Computed values

According to RPBE//r2SCAN+rVV10, the etch step (*Ge)SiCl3 + HCl(g) → *GeH + SiCl4(g) (HCl breaking the last Si-Ge back bond; once the site has reacted with 2 Cl2; Ge in place of two of the site's Si neighbours) on Si(100)-(2×1):Cl with one Cl on each dimer atom (A = 1.18 nm² per surface cell) (remark: not checked against measurements; includes the strain of a crowded layer) has an adsorption energy before reaction (negative if bound) of 0.05 eV. According to r2SCAN+rVV10, the ligand transfer F* + BCl3 → Cl* + BFCl2, which hands Cl to a top Si atom (originally bonded to 3 O and 1 F) on am-SiO2 with 4.1 F per nm² of surface (A = 1.45 nm² per surface cell) (remark: not checked against measurements; one patch of a glass that a learned potential made) has an adsorption energy before reaction (negative if bound) of -0.47 eV, a reaction energy (from the separated reactants to the separated products) of -0.03 eV, a reaction energy (from the separated reactants to the adsorbed products, before desorption) of -0.24 eV and a desorption energy of the gaseous product of 0.21 eV. According to RPBE//r2SCAN+rVV10, the reaction O-H* + ZnCl2 → O-ZnCl* + HCl (first ligand exchange) on hydroxylated bixbyite In2O3(111), with 3.4 bridging OH per nm² (1.78 nm² cell) (remark: not checked against measurements) has an adsorption energy before reaction (negative if bound) of -0.92 eV, a reaction energy (from the separated reactants to the separated products) of 0.43 eV, a reaction energy (from the separated reactants to the adsorbed products, before desorption) of 0.45 eV and a desorption energy of the gaseous product of -0.03 eV. At the RPBE//r2SCAN+rVV10 level, the etch step Cl2(g) → Cl (held as an anion, near the surface but with no covalent bond to it) + Cl (on the site's own Si and its neighbour Ge), with the surface's Si-Ge (the named bond) parted (the first reaction of Cl2 near the Si-Ge dimer bond of (*Ge)(*GeCl)(*Si)SiCl) on Si0.5Ge0.5(100)-(2×1) with its dimer atoms each bearing one Cl (A = 1.22 nm² per surface cell) (remark: not checked against measurements; one random arrangement of the alloy) shows an adsorption energy before reaction (negative if bound) of 0.12 eV and a reaction energy (from the separated reactants to the product) of 0.70 eV.